Calculated properties

Calculations on the neutral Te vacancy (site 1 of 3) in Ge4 S2 Sn1 Te3 (space group No. 8) (30-atom cell, from the pure elements) with LDA yield a formation enthalpy of 2.16 eV. Calculations on the (100) surface of Ti5WZn2 (space group I4/mmm) (11.3 Å film) with BEEF-vdW (remark: doubtful: it includes the strain energy of another functional's geometry) yield a surface energy per unit area of 1.96 J/m2. Calculations on B substituting for P (site 4 of 4) in beta-ZnP2 (space group P21/c) (1 in 16) with r2SCAN (remark: doubtful: the moment doesn't fit the electron count, so bands are partly filled on this k-mesh) yield a cell spin magnetic moment of 1.103 Bohr magnetons and a maximum spin magnetic moment on a single atom of 0.207 Bohr magnetons. Calculations on a slab model of the (10-10) surface of Ag1 Hf1 Zn1 (about 13 Å thick (on the ordered crystal's own axes), with Cd for the outermost Ag) with PBEsol yield a DOS within ~0.2 eV of EF of 0.771 states/eV per atom. With PBEsol, we obtain for Mo4 Nb1 W2 (space group No. 107) (remark: without LO-TO splitting) an ω_max(Γ) of 263 cm^-1. Calculations on B6 Nb2 V1 (space group No. 166) with r2SCAN yield a DOS within ~0.4 eV of EF of 0.404 states/eV per atom and an energy of mixing ΔE_mix (reference states: VB2 and NbB2, both in space group P6/mmm) of 29.68 meV per atom. Calculations on Tl3In5Te4 (space group P3m1) with r2SCAN yield a formation energy per atom of -0.30 eV atom⁻¹. With r2SCAN, we obtain for the (10-10) surface of NiAuIn2 (space group P-3m1) (7.2 Å film) a surface energy per unit area of 0.87 J/m2. With r2SCAN+rVV10, we obtain for neutral F at an interstitial site in hafnium ditelluride (space group No. 164) (under -2.4% of biaxial strain in the (0001) plane, 27-atom cell, Hf-rich) (remark: doubtful: it includes the strain energy of another functional's geometry) a formation enthalpy of -2.25 eV. With SCAN+rVV10, we obtain for La substituting for Ca (site 1 of 2) in Al3 Ca2 Si4 (space group No. 4) (1 in 8) (remark: doubtful: it includes the strain energy of another functional's geometry) a substitution energy of -0.62 eV. With PBEsol, we obtain for Co3 Rh2(101) (space group No. 139) (7.7 Å film) a work function φ of 4.67 eV. With MACE-MPA-0 (machine-learned potential), we obtain for Ni2 Pt4 Ti1 Zr5 (space group No. 6) a formation energy per atom of -0.83 eV atom⁻¹. With rev-vdW-DF2, we obtain for the neutral S vacancy (site 10 of 10) in Hf2 S10 Ti1 Zr2 (space group No. 8) (30-atom cell, from the pure elements) (remark: doubtful) a formation enthalpy of 3.48 eV. With vdW-DF2, we obtain for Al substituting for Fe in Fe1 Pt1 Sc2 (space group No. 225) (1 in 8) a DOS within ~0.4 eV of EF of 0.734 states/eV per atom, a degree of spin polarisation around EF of -10.41 % and a maximum spin magnetic moment on a single atom of 1.068 Bohr magnetons. With r2SCAN, we obtain for Ga3 Rh4 Sc1(10-10) (space group No. 166) (5.0 Å film) a mean nearest-neighbor separation of 2.514 angstrom, a height difference between the highest and lowest nuclei in the film of 3.849 angstrom and a min. internuclear distance of 2.455 angstrom. Calculations on As1 Cs1 Zn1(010) (space group No. 12) (10.4 Å film) with HSE12s yield an E_vac − E_CBM of 2.11 eV.